DFT results

[r2SCAN+rVV10] pyrochlore Pb4Ru4O13: energy of formation = -1.31 eV per atom